Relaxed structures from a DFT study of interstitial F at the P core of the 30° Shockley partial in InP (F-43m)

They can include metastable forms and reference structures, such as a clean host or a free molecule. Learned potentials proposed many of the starting structures, and made any amorphous part.

The defect in the dipole's cell (FIn288P288, charge -1), relaxed in r2SCAN:
577
Lattice="22.3452 -20.4671 0.9988 21.172 20.4671 -0.9253 0 0 16.707" pbc="T T T"
P 13.005 9.78 -0.4
In 15.43 10.624 -0.28
In 29.915 10.653 -0.339
P 15.46 13.195 -0.261
P 17.897 6.38 -0.228
P 25.147 6.374 -0.188
In 20.309 7.224 -0.188
In 27.544 7.237 -0.239
P 20.288 9.781 -0.207
P 27.518 9.782 -0.25
In 22.7 10.634 -0.197
P 22.705 13.187 -0.16
In 17.889 14.037 -0.179
In 25.116 14.049 -0.188
In 25.208 3.823 -0.118
P 17.95 16.598 -0.093
P 25.137 16.596 -0.099
In 20.381 17.467 -0.062
In 13.526 -2.993 0.239
In 27.973 -3.004 0.259
P 30.523 -7.241 0.405
P 32.973 -3.765 0.406
In 11.181 -6.553 0.457
In 32.943 -6.357 0.5
P 11.224 -4.054 0.479
P 8.743 -7.285 0.629
In 6.365 -2.981 0.785
In 35.416 -2.935 0.837
In 4.088 0.44 1.043
P 6.42 -0.446 1.082
P 42.896 -0.438 1.082
In 40.518 0.432 1.135
P 35.584 -0.385 1.217
P 4.411 2.988 1.274
In 6.887 3.766 1.395
In 35.925 3.907 1.511
P 6.928 6.347 1.465
P 35.973 6.447 1.552
In 9.361 7.182 1.634
P 11.891 2.896 1.729
P 33.519 3.132 1.699
In 31.137 7.305 1.72
P 31.136 9.835 1.734
In 11.791 10.649 1.671
P 9.979 -0.678 1.753
In 14.292 3.802 1.841
P 14.244 6.37 1.765
P 28.761 6.389 1.841
In 16.662 7.217 1.848
P 16.652 9.781 1.817
In 26.316 10.64 1.847
In 28.807 3.839 1.924
P 21.532 6.377 1.906
In 23.937 7.229 1.902
P 23.91 9.781 1.887
In 19.072 10.627 1.879
P 19.088 13.187 1.912
P 26.314 13.185 1.884
In 21.507 14.043 1.935
P 31.253 -0.462 2.034
In 12.284 0.356 2.043
P 19.197 2.976 1.95
P 26.422 2.965 1.975
In 21.598 3.822 1.974
P 21.549 16.598 2.022
In 23.966 17.47 2.007
P 24.165 -0.45 2.123
P 16.98 -0.432 2.092
In 19.361 0.423 2.094
In 26.55 0.414 2.112
P 19.517 -17.479 2.285
In 21.94 -16.619 2.252
P 22.004 -14.06 2.336
P 19.58 -7.235 2.343
In 21.99 -6.396 2.336
P 14.727 -3.856 2.328
P 21.922 -3.841 2.255
In 17.105 -2.981 2.257
In 24.329 -3.003 2.275
In 33.493 0.666 2.329
In 17.209 -13.179 2.39
In 24.43 -13.22 2.356
P 24.443 -10.657 2.378
P 17.202 -10.631 2.414
In 19.612 -9.788 2.369
In 26.869 -9.829 2.443
P 26.851 -7.263 2.397
In 14.762 -6.399 2.404
P 29.22 -3.854 2.373
In 31.633 -2.974 2.42
In 12.391 -9.841 2.538
P 12.388 -7.318 2.548
In 29.269 -6.418 2.473
In 9.996 -3.138 2.515
P 31.724 -10.698 2.573
P 34.16 -7.233 2.611
In 7.548 -6.417 2.736
In 36.594 -6.411 2.818
P 7.566 -3.884 2.821
P 36.653 -3.843 2.9
In 39.104 -3.013 3.004
P 2.888 -0.441 3.098
In 7.895 0.298 3.133
In 0.532 0.437 3.144
P 39.346 -0.459 3.217
In 36.968 0.386 3.296
P 8.157 2.871 3.465
P 37.095 2.964 3.553
P 10.588 6.29 3.732
In 34.779 7.292 3.66
In 10.609 3.686 3.782
In 32.375 4 3.821
P 32.351 6.52 3.803
In 12.996 7.193 3.836
P 13.006 9.777 3.775
In 29.925 10.67 3.838
P 17.897 6.382 3.948
In 27.552 7.246 3.933
P 27.527 9.792 3.927
In 15.429 10.622 3.897
P 15.457 13.192 3.914
P 15.55 2.972 3.96
P 30.04 2.969 3.988
In 17.956 3.822 4.02
P 25.154 6.378 3.99
In 20.309 7.225 3.988
P 20.289 9.783 3.969
In 22.702 10.637 3.978
P 22.711 13.19 4.014
In 17.884 14.033 4.003
In 25.124 14.056 3.984
P 22.819 2.968 4.075
In 25.212 3.826 4.057
P 17.942 16.594 4.096
P 25.163 16.601 4.064
In 20.37 17.463 4.125
P 13.384 -0.451 4.208
P 27.738 -0.458 4.227
P 20.573 -0.433 4.2
In 15.753 0.418 4.161
In 22.964 0.416 4.205
In 30.118 0.396 4.166
P 23.122 -17.475 4.337
In 20.708 -2.985 4.337
In 18.322 -16.617 4.384
In 25.565 -16.628 4.367
P 25.631 -14.065 4.448
In 20.807 -13.205 4.431
P 23.205 -7.247 4.434
In 18.372 -6.382 4.433
P 25.557 -3.855 4.384
P 18.312 -3.832 4.357
In 13.504 -2.998 4.401
In 27.969 -3.006 4.433
P 18.392 -14.058 4.465
In 28.075 -13.259 4.549
P 28.094 -10.68 4.539
P 20.812 -10.646 4.458
In 16.001 -9.778 4.513
In 23.231 -9.806 4.463
P 15.971 -7.234 4.495
In 25.623 -6.415 4.472
P 13.603 -10.643 4.62
In 30.517 -9.824 4.643
P 30.528 -7.24 4.577
In 11.164 -6.441 4.62
P 11.151 -3.918 4.621
P 32.982 -3.741 4.556
In 32.944 -6.337 4.668
P 8.751 -7.264 4.804
In 6.401 -2.962 4.94
In 35.452 -2.987 4.998
In 33.592 0.66 5.141
P 6.537 -0.435 5.181
In 4.175 0.404 5.163
P 42.871 -0.445 5.299
In 40.502 0.43 5.344
P 35.834 -0.475 5.432
P 4.434 2.966 5.437
In 6.922 3.708 5.561
P 6.942 6.308 5.631
In 35.961 3.919 5.654
P 35.986 6.458 5.732
P 9.766 -0.579 5.834
In 9.367 7.163 5.798
In 11.789 10.647 5.843
P 11.887 2.901 5.921
P 33.577 3.108 5.874
P 14.245 6.368 5.941
In 31.139 7.318 5.905
P 31.135 9.848 5.919
In 14.284 3.795 6.024
In 28.813 3.843 6.05
P 28.764 6.395 6.016
In 16.66 7.218 6.024
P 16.654 9.783 5.995
In 26.317 10.645 6.021
P 19.192 2.979 6.128
P 21.532 6.379 6.083
In 23.937 7.232 6.075
P 23.911 9.783 6.063
In 19.074 10.628 6.055
P 19.095 13.188 6.089
P 26.316 13.189 6.058
In 21.514 14.046 6.11
P 31.49 -0.379 6.246
P 26.427 2.97 6.151
In 21.594 3.824 6.15
P 21.566 16.601 6.196
In 23.988 17.477 6.17
P 16.968 -0.426 6.271
P 24.166 -0.445 6.317
In 12.05 0.333 6.268
In 19.352 0.426 6.272
In 26.552 0.419 6.302
In 21.936 -16.617 6.432
P 21.923 -3.835 6.442
In 17.087 -2.976 6.434
P 19.514 -17.479 6.458
P 22.006 -14.057 6.513
In 24.432 -13.214 6.536
P 19.58 -7.228 6.529
In 21.99 -6.391 6.517
P 14.702 -3.836 6.508
P 29.255 -3.827 6.538
In 24.331 -2.998 6.457
In 17.22 -13.169 6.564
P 24.449 -10.651 6.554
P 17.205 -10.622 6.598
In 19.616 -9.781 6.55
In 26.877 -9.824 6.614
P 26.866 -7.254 6.569
In 14.752 -6.379 6.582
In 29.285 -6.398 6.641
In 31.669 -2.922 6.575
P 31.726 -10.712 6.744
In 12.379 -9.795 6.708
P 12.364 -7.264 6.709
In 9.928 -2.943 6.689
P 34.158 -7.233 6.78
In 7.547 -6.4 6.908
In 36.596 -6.432 7.003
P 7.555 -3.877 6.997
P 36.657 -3.866 7.091
In 39.1 -3.012 7.193
P 2.949 -0.436 7.245
In 0.584 0.432 7.314
P 39.341 -0.457 7.443
In 7.976 0.268 7.419
In 36.991 0.465 7.494
P 8.156 2.875 7.667
P 37.119 3.011 7.726
In 34.774 7.318 7.824
In 32.358 3.949 7.937
P 10.591 6.305 7.912
In 10.595 3.704 7.963
P 32.366 6.481 7.972
In 12.999 7.2 8.011
P 13.009 9.784 7.95
In 29.92 10.681 8.016
P 15.545 2.978 8.141
P 17.896 6.385 8.125
In 27.548 7.248 8.104
P 20.29 9.784 8.146
P 27.525 9.794 8.102
In 15.434 10.621 8.078
P 15.465 13.191 8.1
P 30.015 3.008 8.159
In 17.949 3.825 8.198
In 25.208 3.83 8.227
P 25.15 6.381 8.167
In 20.308 7.227 8.164
In 22.703 10.639 8.153
P 22.714 13.192 8.19
In 17.893 14.036 8.181
In 25.126 14.061 8.156
P 25.162 16.604 8.24
In 15.72 0.423 8.331
In 30.184 0.464 8.274
P 22.814 2.969 8.251
P 17.959 16.598 8.275
In 20.394 17.464 8.302
P 13.354 -0.433 8.365
P 20.547 -0.429 8.389
P 27.814 -0.443 8.388
In 22.943 0.417 8.388
P 23.138 -17.476 8.507
In 25.585 -16.639 8.528
P 18.289 -3.822 8.541
In 20.692 -2.981 8.517
In 18.358 -16.603 8.565
P 25.64 -14.072 8.618
P 18.404 -14.048 8.641
In 20.819 -13.198 8.609
P 20.824 -10.641 8.633
In 23.241 -9.8 8.639
P 23.218 -7.24 8.609
In 18.358 -6.374 8.614
In 25.636 -6.406 8.643
P 25.581 -3.844 8.557
In 13.467 -2.973 8.582
In 27.996 -2.998 8.597
In 28.086 -13.27 8.707
P 28.097 -10.688 8.708
In 15.991 -9.765 8.69
P 15.953 -7.218 8.679
P 30.524 -7.243 8.749
P 32.963 -3.759 8.728
P 13.582 -10.608 8.799
In 30.518 -9.828 8.811
In 11.145 -6.392 8.79
In 32.942 -6.357 8.841
P 11.104 -3.87 8.768
P 8.746 -7.256 8.978
In 6.386 -2.922 9.092
In 35.414 -3.024 9.162
In 4.238 0.39 9.32
P 6.591 -0.426 9.442
P 35.714 -0.457 9.536
P 42.92 -0.443 9.483
In 40.546 0.432 9.533
P 4.436 2.964 9.612
In 6.911 3.731 9.723
In 35.993 3.94 9.825
P 6.94 6.329 9.808
In 33.551 0.679 9.938
P 35.984 6.469 9.893
P 9.776 -0.556 10.024
P 33.57 3.159 10.05
In 9.366 7.182 9.97
In 11.794 10.65 10.02
P 11.878 2.904 10.103
P 14.247 6.374 10.118
In 31.149 7.309 10.069
P 31.136 9.845 10.09
In 14.271 3.8 10.202
In 28.794 3.864 10.234
P 28.765 6.41 10.192
In 16.662 7.219 10.203
P 16.658 9.785 10.176
P 23.908 9.784 10.24
In 19.077 10.631 10.233
In 26.314 10.646 10.197
P 26.312 13.19 10.234
P 19.179 2.976 10.305
P 26.422 2.971 10.323
In 21.584 3.821 10.325
P 21.526 6.377 10.26
In 23.93 7.232 10.252
P 19.101 13.192 10.268
In 21.522 14.05 10.287
P 31.388 -0.434 10.448
P 21.582 16.606 10.38
In 24.008 17.483 10.35
P 16.898 -0.416 10.472
P 24.191 -0.443 10.475
In 12.064 0.329 10.455
In 19.299 0.422 10.457
In 26.581 0.421 10.455
P 19.533 -17.477 10.642
In 21.958 -16.62 10.608
P 21.931 -3.835 10.608
In 17.053 -2.966 10.617
In 24.34 -2.997 10.627
P 22.014 -14.059 10.69
In 17.226 -13.167 10.736
In 24.441 -13.218 10.706
P 24.453 -10.653 10.729
In 19.62 -9.781 10.721
P 26.865 -7.254 10.743
P 19.586 -7.23 10.695
In 21.997 -6.39 10.688
P 14.657 -3.813 10.7
P 29.249 -3.834 10.72
P 17.209 -10.622 10.763
In 26.88 -9.824 10.782
In 14.729 -6.359 10.767
In 29.285 -6.409 10.819
In 31.677 -2.997 10.778
P 31.727 -10.696 10.919
In 12.362 -9.743 10.893
P 12.322 -7.196 10.91
In 9.909 -2.92 10.863
P 34.16 -7.23 10.959
In 7.542 -6.401 11.08
P 7.548 -3.878 11.147
In 36.596 -6.42 11.177
P 36.645 -3.844 11.262
In 39.098 -3.014 11.362
P 3.007 -0.427 11.432
In 0.625 0.429 11.506
P 39.288 -0.45 11.589
In 36.939 0.48 11.654
In 8.321 0.418 11.79
P 8.158 2.984 11.858
P 37.108 3.019 11.905
In 34.78 7.302 11.996
In 10.603 3.757 12.132
P 10.598 6.346 12.086
P 32.365 6.482 12.147
P 13.015 9.795 12.13
In 32.325 3.958 12.157
In 13.011 7.214 12.188
In 29.926 10.684 12.189
P 15.528 2.974 12.322
P 29.992 3.007 12.338
P 17.891 6.377 12.305
P 25.15 6.384 12.339
In 20.304 7.223 12.343
In 27.545 7.258 12.281
P 20.291 9.782 12.324
P 27.527 9.803 12.278
In 15.437 10.635 12.254
In 22.703 10.639 12.332
P 15.462 13.207 12.277
In 25.133 14.062 12.336
P 22.811 2.969 12.421
In 17.94 3.815 12.379
In 25.202 3.833 12.401
P 22.719 13.195 12.369
In 17.892 14.042 12.355
P 17.95 16.606 12.449
P 25.184 16.615 12.426
P 20.562 -0.435 12.534
In 22.953 0.416 12.538
In 30.138 0.472 12.511
In 20.385 17.468 12.473
P 27.786 -0.454 12.568
P 13.232 -0.414 12.637
In 15.637 0.418 12.553
P 23.146 -17.477 12.691
In 18.361 -16.602 12.74
In 25.588 -16.634 12.694
P 18.3 -3.833 12.694
P 25.576 -3.849 12.733
In 20.698 -2.987 12.681
P 25.641 -14.068 12.796
P 18.399 -14.048 12.816
In 20.819 -13.201 12.782
P 20.822 -10.643 12.808
In 23.24 -9.803 12.813
P 15.962 -7.232 12.833
P 23.215 -7.243 12.783
In 18.365 -6.382 12.778
In 25.634 -6.412 12.82
In 27.99 -3.009 12.784
In 13.443 -2.949 12.795
In 28.078 -13.244 12.872
P 28.094 -10.669 12.884
P 13.591 -10.63 12.941
In 15.998 -9.776 12.856
P 30.523 -7.24 12.931
P 32.966 -3.769 12.928
In 30.519 -9.824 12.99
In 32.945 -6.367 13.026
In 11.107 -6.303 13.009
P 11.029 -3.737 13.038
P 8.736 -7.246 13.159
In 6.439 -2.998 13.279
In 35.415 -3.011 13.351
F 9.948 0.29 13.39
P 6.655 -0.449 13.529
In 4.265 0.434 13.511
P 42.88 -0.437 13.634
P 35.681 -0.44 13.717
In 40.497 0.435 13.697
P 4.45 2.992 13.791
In 6.905 3.823 13.91
In 35.983 3.935 14.023
P 6.934 6.391 13.986
P 35.977 6.465 14.074
In 33.526 0.681 14.24
P 33.557 3.163 14.245
In 9.373 7.195 14.153
In 31.14 7.305 14.248
In 11.797 10.654 14.201
P 11.848 2.95 14.284
P 14.238 6.361 14.3
P 16.654 9.781 14.349
P 31.134 9.837 14.26
In 14.275 3.784 14.395
In 28.776 3.864 14.429
P 21.529 6.376 14.436
P 28.756 6.407 14.365
In 16.655 7.214 14.381
In 23.933 7.228 14.43
P 23.906 9.779 14.417
In 19.074 10.628 14.409
In 26.311 10.636 14.377
P 19.098 13.189 14.44
P 26.302 13.181 14.419
P 19.191 2.974 14.478
P 26.406 2.967 14.495
In 21.593 3.821 14.502
In 21.518 14.049 14.462
P 21.575 16.607 14.548
In 23.998 17.485 14.525
P 24.157 -0.452 14.641
P 16.967 -0.435 14.598
P 31.356 -0.448 14.634
In 19.349 0.421 14.608
In 26.537 0.417 14.628
In 11.791 0.405 14.653
P 19.52 -17.477 14.821
In 21.948 -16.62 14.783
P 14.699 -3.853 14.843
P 21.924 -3.841 14.78
In 17.082 -2.983 14.775
In 24.332 -3.004 14.802
P 22.008 -14.06 14.867
In 17.221 -13.171 14.916
In 24.435 -13.216 14.883
P 24.448 -10.653 14.907
P 17.204 -10.626 14.939
In 19.617 -9.785 14.897
P 26.861 -7.256 14.924
P 19.581 -7.234 14.869
In 14.752 -6.394 14.928
In 21.992 -6.396 14.863
P 29.24 -3.838 14.906
In 12.377 -9.806 15.036
In 26.876 -9.826 14.966
P 12.358 -7.272 15.02
In 29.28 -6.412 15.004
In 31.669 -3.007 14.979
P 31.729 -10.687 15.101
P 34.161 -7.229 15.143
In 7.535 -6.432 15.272
In 9.912 -3.057 15.284
In 36.591 -6.404 15.358
P 7.518 -3.901 15.381
P 36.633 -3.83 15.454
In 39.086 -3.006 15.538
P 2.992 -0.421 15.579
In 0.605 0.43 15.644
In 7.643 0.391 15.738
P 39.259 -0.443 15.762
In 36.893 0.468 15.89
P 8.088 2.932 16.009
P 37.093 3.015 16.099
P 9.887 -0.637 16.233
In 34.771 7.291 16.186
In 10.56 3.718 16.322
P 10.573 6.314 16.274
P 32.351 6.485 16.322
In 32.317 3.958 16.366
In 12.992 7.195 16.366
P 15.557 2.96 16.495
P 29.979 3.001 16.508
P 13.415 -0.466 16.634
P 22.815 2.965 16.601
In 17.958 3.82 16.552
P 27.733 -0.457 16.727
P 20.563 -0.436 16.717
In 15.767 0.401 16.681
In 22.954 0.412 16.725
In 30.088 0.461 16.68
P 23.138 -17.478 16.864
In 18.34 -16.605 16.921
In 25.577 -16.63 16.879
P 25.562 -3.855 16.91
P 18.303 -3.835 16.872
In 20.701 -2.988 16.858
P 18.393 -14.05 16.996
P 25.636 -14.066 16.973
In 20.811 -13.202 16.96
P 20.816 -10.645 16.985
In 15.994 -9.786 17.037
In 23.235 -9.806 16.992
P 15.965 -7.241 17.013
P 23.208 -7.247 16.961
In 18.367 -6.385 16.957
In 25.626 -6.416 17
In 28.073 -13.243 17.073
P 28.091 -10.669 17.07
P 13.587 -10.638 17.121
In 30.516 -9.823 17.173
